Computed values

With HSE06 on r2SCAN geometries, we obtain for an O atom (bonded to 3 In and 1 Zn at 2.03 to 2.39 Å) in a-InGaZnO (In:Ga:Zn = 1:1:2) (pristine structure from quench run 8) (remark: such values missed their lab check; a learned potential made the glass) a ¹⁷O C_Q of 2.09 MHz.

With ωB97M-V/SMD//B3LYP-D4, we obtain for aqueous-phase scission of the aluminum–oxygen bond in Al(OH)F(H₂O)-OAl(OH)₂(H₂O) (a molecular model for Al₂O₃) by HF (3 additional explicit water molecules, 1 M etchant, pathway in which the metal first binds the incoming group) (remark: this method missed its lab check; the change with temperature is unreliable; the metal has fewer neighbors than in many solids, so may react far more easily than its film; the metal may hold too few waters; ωB97M-V's barriers on metals are below measured ones; forms with a further bridge, which can be much lower, were left out) an activation free energy at 80 °C (largest rise from the reactants or any earlier minimum) of 51.0 kJ/mol and a log10 of the Eyring rate constant per bond (s⁻¹) at 80 °C and 1 M etchant of 5.3.

Calculations on CH₃ loss from Al(acac)(CH₃)₂* giving Al(acac)(CH₃)* + CH₃* on Ni(111) (acac: acetylacetonate) with optB88-vdW//rev-vdW-DF2 (remark: the same calculation in rev-vdW-DF2 missed its lab check; a pose with a barely broken bond is lower; DFT didn't follow the whole path) yield an energy barrier for the surface reaction from the adsorbed initial state of 0.21 eV.

With PBEsol ΔSCF on r2SCAN+rVV10 geometries, we obtain for a C atom (in C4H13N2OZr; bonded to 3 H and N; one of 4 alike) of the adsorbed product of the step O-Zr(NMe2)3* + H2O → O-Zr(NMe2)2(OH)* + HNMe2 (earlier: Zr(NMe2)4 binds at O-H and loses NMe2 as HNMe2) on hydroxylated (1̄11) face of monoclinic-phase HfO₂ bearing 2.3 terminal and 2.3 bridging OH groups per square nanometer (θ = 0.76 nm⁻²) (remark: its lab check passed, but had no case like this; the product may have lower forms) a C 1s core ionization energy (relative to the vacuum level of the surface with no adsorbate, calibrated using one experimental peak) of 290.23 eV.

Calculations on the 12 non-hydroxyl O atoms (those within 4 Å of the defect) at interstitial H (charge -1; as a hydroxyl; nearest metals Ga at 2.4 Å, In at 2.6 Å, Ga at 2.7 Å, Ga at 2.9 Å and Ga at 2.9 Å) in a-InGaO (In:Ga = 1:5) with DFT-r2SCAN (remark: not checked against measurements; a learned potential made the glass; metals trap two of the electrons, and in HSE06 such forms are almost never as stable as charge +1; without the cell's charged background, about 0.2 eV higher per unit of positive charge) yield a mean O 1s ΔBE (initial state, same atoms, defective minus defect-free) of -0.08 eV.

With r2SCAN ΔSCF on r2SCAN+rVV10 geometries, we obtain for a C atom (in C2F3O2; bonded to 3 F and C) of the adsorbed product of the step OH* + CF3COOH → O2CCF3* + H2O on hydroxylated β-Ga2O3(010), with 5.8 terminal OH and 5.8 bridging OH per nm² (coverage 0.73 per nm²) (remark: not checked against measurements; the product may have lower forms) a C 1s binding energy shift relative to C bonded to 3 F and C in gas-phase CF₃COOH of -1.42 eV, an initial-state contribution to the C 1s core-level shift relative to C bonded to 3 F and C in gas-phase CF₃COOH of -0.36 eV and a relaxation contribution to the C 1s chemical shift, referenced to carbon bonded to 3 F and one C in the free CF₃COOH molecule of -1.06 eV.

With CCSD(T)//ωB97X-D3(BJ), we obtain for the gas-phase ligand exchange MoO2F2 + SiCl4 → MoO2ClF + SiCl3F (remark: not checked against measurements; its basis overbinds saddles with such heavy atoms, so the barrier is probably too low) an activation enthalpy at 298 K relative to the separated reactants on the singlet surface of 54.3 kJ/mol.

With r2SCAN+rVV10, we obtain for a shorted thin-film capacitor of wurtzite-structured Al₀.₈₆B₀.₁₄N(0001) with Si-terminated NiSi₂(111) as top and bottom electrodes (8-cation-plane film, zigzag-chain ordered alloy, fluorite NiSi₂ electrodes strained in-plane to match the film, sharp interfaces, single domain) (remark: not checked against measurements; the electrode is strained by up to 5.8%; an electrode reconstructed) an out-of-plane polarization ratio P_mid-film/P_bulk of 102 %.

With r2SCAN+rVV10//rev-vdW-DF2, we obtain for the reaction CoCp(CO)2* → Co(cyclo[CCHCHCHCH])(CO)2* + H* on Co/Si-terminated CoSi(100) precovered with 15.4 H per nm² (supercell area of 1.56 nm²) (remark: the same calculation in rev-vdW-DF2 missed its lab check on clean surfaces' barriers; the barrier may be too high, as the path starts above the reactants' lowest state; the slab's lower magnetic state isn't used) an energy barrier for the surface reaction from the adsorbed initial state of 0.61 eV, an energy of the activated complex relative to the reactant in the gas phase of -1.07 eV and a coverage-induced shift of the transition-state energy from its clean-surface value, both relative to the gas phase of 1.36 eV.

Calculations on Hf₀.₅Zr₀.₅O₂ (polar orthorhombic Pca2₁) doped with Zn on 3.12% of the cation sublattice and charge-balanced by vacancies on 1.56% of O sites (biaxially strained (-2%) (111) film, single Zr₁₆Hf₁₅ZnO₆₃ SQS, coherent polarization reversal, O-crossing path through Pbcm (cation planes traversed)) with DFT-r2SCAN (remark: the same calculation in r2SCAN+rVV10 missed its lab check; real films switch at far lower fields) yield an intrinsic coercive field from the maximum slope of the switching path, forward of 15.5 MV/cm and an intrinsic Ec from the steepest slope of the path (backward) of 16.1 MV/cm.

With r2SCAN with HSE06 band edges, we obtain for the P interstitial in ordered AlSb₀.₁₂₅As₀.₈₇₅ (space group F4̄3m) (ordered alloy) (remark: a lower state may be missing; the guest may have taken a host atom's site; a charge may not be stable; a further charge may be stable) a maximum stable charge state of 3 e.

Calculations on Sb substituting for As at the As-core Lomer edge dislocation in GaAs (gallium arsenide) (space group F4̄3m) (Burgers vector 1/2⟨110⟩, line along ⟨110⟩, glide plane (001), core structure: 5/7 ring, one defect per 16.0 Å of line) with HSE06 on r2SCAN geometries (remark: not checked against measurements; the crystal between the cell's cores is strongly sheared) yield a thermodynamically stable defect charge state at the core, EF at 47% of the band gap above the VBM of 0.00 e and a stable q (bulk site, EF 47% of the way from VBM to CBM) of 0.00 e.

With r2SCAN on HSE06 geometries, we obtain for the vacancy–Si complex (V_N–Si_Al) in wurtzite aluminum nitride (charge -3, spin 1/2, about Cs symmetry, nucleus: Al with 3 N at 1.91 to 1.93 Å and 1 Si at 2.33 Å, 2.33 Å from the atom with the most spin, mean of 2 alike) (remark: the isotropic part lacks core polarization) an a_iso(²⁷Al) of 85.0 MHz and an axial part b of the aluminum-27 hyperfine interaction (A∥ = A_iso + 2b) of 8.78 MHz.

Calculations on c-SrTiO₃:F (Pm-3m) with F_O on 4.17% of O sites, 2.1×10²¹ cm⁻³ (periodically doped with neutral impurities, r2SCAN cell parameters from before doping, excluding SOC) with DFT-r2SCAN (remark: not checked against measurements; forms that distort the whole host were lower) yield a free-electron density normalized to the dopant density (n/N_dop) of 1.

With r2SCAN on r2SCAN+rVV10 geometries, we obtain for a surface O atom (bonded to 2 Ti, and to Mo of the adsorbate; 0.1 Å above the adsorbate-free surface's top heavy atom) beside reacted MoO2Cl2 (split into ClMoO2 (on O and Ti) and Cl (on Ti)) on clean rutile-TiO₂(110) slab (θ = 0.87 nm⁻²) (remark: other products may be lower) a Bader effective charge of oxygen in the ground state of -1.10 e and a final-state Bader charge of O, including the core-hole charge of -0.72 e.

With r2SCAN+rVV10, we obtain for the reaction O(surface) + 2 HF(g) → 2 F(surface) + H2O(g) on structurally rearranged fluorine-bearing amorphous Al₂O₃ with 5.4 oxygen atoms per square nanometer each replaced by 2 F (1.11 nm² supercell) (remark: not checked against measurements; a rebuilt layer, which a real surface needn't reach; one patch of a glass that a learned potential made) a ΔEr averaged over the coverage interval starting at 3.6 nm⁻² and ending at this coverage of -1.77 eV.